Computed values

crystal; space group; method; remark; mixing energy relative to SiO2 and TiO2 in the P63/mmc structure [meV atom⁻¹]
Ti3SiO8; P3m1; PBEsol; doubtful: the cell and its end members may not have kept one structure; 9.011
TiSi3O8; P3m1, trigonal; SevenNet-l3i5+D3(BJ) (machine-learned potential); doubtful: the cell and its end members may not have kept one structure; 21.29